Simulation summary

GaCdCuS<sub>3</sub> [#9], P1 ordering, 71% unlike pairs; r2SCAN+D3(BJ) (remark: doubtful); harmonic mean of the directional hole effective masses: 0.423 m_0
Sn<sub>2</sub>TiMnLa [#119]; PBEsol (remark: doubtful); formation energy from the elements: -0.36 eV atom⁻¹
HgSnSe [P3m1]; r²SCAN; calculated min. direct gap: 0.881 eV
GaHg<sub>2</sub>PtGd<sub>4</sub> [#47], uniaxial [010] strain of -2.25%, laterally clamped; SevenNet-l3i5 (machine-learned potential); lowest zone-center optical phonon frequency (negative if imaginary): 17.24 cm^-1
Ni<sub>2</sub>Pd<sub>6</sub>Fe [#69], +2.4% biaxial strain parallel to (001); r²SCAN; net magnetic moment μ: 0.78 Bohr magnetons per atom
ZnPb<sub>2</sub>MgS<sub>4</sub> [#82], at a pressure of 3 GPa; PBEsol; average volume per atom: 21.6 Å3/atom
Sc<sub>5</sub>Ga<sub>3</sub>N<sub>7</sub>P [#156]; HSE06; calculated E<sub>gap</sub>: 0.61 eV
NbCs<sub>3</sub>O<sub>4</sub> [#121]; SevenNet-l3i5 (machine-learned potential); bulk modulus B: 29 GPa
Co2BC [P-6m2]; EV93; density of electronic states g(E) within roughly 0.4 eV on either side of the Fermi level: 0.541 states/eV per atom
ZnMgSeTe [#25]; PBEsol; bulk modulus B: 49 GPa
InNaSe<sub>2</sub> [#166]; HSE06@PBE; calculated min. direct gap: 2.069 eV
RhFeMnGe [#216], -2.4% biaxial strain parallel to (111); HISS (remark: doubtful: the cells may be in different spin or electronic states, so their differences needn't come from the stated change); density of electronic states g(E) within roughly 0.2 eV on either side of the Fermi level: 0.249 states/eV per atom; spin polarisation in the vicinity of the Fermi level: 23.28 %; maximum spin magnetic moment on a single atom: 3.909 Bohr magnetons